DFT results

amorphous oxide of Ga and Zn in the atomic ratio 1:2, 24 Ga atoms, defect-free, quenched sample 1 by r2SCAN (remark: not checked against measurements; a learned potential made the glass) → standard deviation over atoms of the initial-state Ga 1s shift 0.24 eV, lowest initial-state Ga 1s binding-energy shift (relative to their mean) -0.61 eV, highest initial-state Ga 1s binding-energy shift (relative to their mean) 0.41 eV
amorphous oxide of In and Ga in the atomic ratio 3:1, 18 Ga atoms, defect-free, quenched sample 4 by r2SCAN (remark: not checked against measurements; a learned potential made the glass) → standard deviation over atoms of the initial-state Ga 1s shift 0.22 eV, lowest initial-state Ga 1s binding-energy shift (relative to their mean) -0.52 eV, highest initial-state Ga 1s binding-energy shift (relative to their mean) 0.36 eV
a-InGaZnO4 at a low density of 4.75 g/cm³, 24 Ga atoms, defect-free, quenched sample 4 by r2SCAN (remark: not checked against measurements; a learned potential made the glass) → standard deviation over atoms of the initial-state Ga 1s shift 0.28 eV, lowest initial-state Ga 1s binding-energy shift (relative to their mean) -0.56 eV, highest initial-state Ga 1s binding-energy shift (relative to their mean) 0.46 eV
In-Ga-Zn oxide (amorphous, 1:3:2 metal atomic ratio), 36 Ga atoms, defect-free, quenched sample 7 by r2SCAN (remark: not checked against measurements; a learned potential made the glass) → standard deviation over atoms of the initial-state Ga 1s shift 0.20 eV, lowest initial-state Ga 1s binding-energy shift (relative to their mean) -0.39 eV, highest initial-state Ga 1s binding-energy shift (relative to their mean) 0.46 eV